DFT results

Compound; Space group; Case; Theory; Remark; Computed E_gap [eV]
ordered Hf0.5Ti0.5NbGe; I4mm, no. 107; -; TM; -; 0.0
Al1 Ge4 Pb2 Sn1 Ti8; C2/m, no. 12; -; DFT-r2SCAN; -; 0.0
K1 Mn1 O5 Y2; Immm, no. 71; -; DFT-HSE06; doubtful; 1.2
(110)-oriented Ru1 Sn1 Ti1 V1 surface; F-43m, no. 216; 8.9 Å thick; r²SCAN+D3(BJ); -; 0.0
Al1 Cu9 In2; Immm, no. 71; -; DFT-r2SCAN; -; 0.0
Mo1 Re1 S4; Cm, no. 8; -; HSE06+D3(BJ); -; 0.8
Ti2Nb2CN3; P4mm; (110) surface, 8.7 Å film; N12; -; 0.0
ordered Ba0.5Sr0.5SnN2; I-4, no. 82; -; DFT-PBEsol; -; 1.2
(11-20)-oriented C2 Ge1 S1 Zr4 surface; P-6m2, no. 187; 8.4 Å thick; DFT-HSE06; -; 0.0
(10-11)-oriented Al3 Co2 surface; R-3m, no. 166; 7.1 Å thick; r²SCAN+rVV10; -; 0.0
ordered Cd0.4Zn0.6S0.2Se0.8; C2, no. 5; -; HISS; -; 2.5
Cs2BaCd2S4; C2/m; -; AM05; -; 1.8